Computed values

Formula  Symmetry  Case  Functional  Remark  Result
ZnInGaO4  R3m  H on O's site, ordered model, (1 Ga + 3 Zn)-coordinated O site, charge +1, no free-carrier scattering, 1e20 defects/cm³  PBEsol (partly with r2SCAN force constants) + T-matrix and Boltzmann transport  the same calculation in r2SCAN missed its lab check on dopants that give free carriers; the defect's scattering is probably a little low; the real, disordered material conducts heat much less well  average inverse relaxation time for phonon-defect scattering at 0.5 THz (force-constant change ΔK only) 0.0079 ns⁻¹; average inverse relaxation time for phonon-defect scattering at 1 THz (force-constant change ΔK only) 0.19 ns⁻¹; average inverse relaxation time for phonon-defect scattering at 1.5 THz (force-constant change ΔK only) 1.8 ns⁻¹
monoclinic gallium sesquioxide  -  niobium-for-gallium substitution, octahedral Ga site, charge +1, 1 unpaired electron, no free-carrier scattering, 1e20 defects/cm³  HSE06 (partly with r2SCAN force constants) + T-matrix and Boltzmann transport  the same calculation in r2SCAN missed its lab check on dopants that give free carriers; the defect's scattering is probably a little low; leaves out scattering by the defect's spin or reorientation  average inverse relaxation time for phonon-defect scattering at 1.5 THz (force-constant change ΔK only) 0.47 ns⁻¹; average inverse relaxation time for phonon-defect scattering at 2 THz (force-constant change ΔK only) 3.3 ns⁻¹; average inverse relaxation time for phonon-defect scattering at 3 THz (force-constant change ΔK only) 28 ns⁻¹; average inverse relaxation time for phonon-defect scattering at 4 THz (force-constant change ΔK only) 46 ns⁻¹; average inverse relaxation time for phonon-defect scattering at 6 THz (force-constant change ΔK only) 28 ns⁻¹